First-principles data

With RPBE, we obtain for a nearest-neighbor H_{i}–V_{Ge} pair in diamond-cubic Ge (trigonal C_3v center with net charge -3, cell parameters taken from experiment) (remark: the cell may be too small) a bond length H-Ge (at the defect, 64-site cell, one k-point) of 1.562 Å.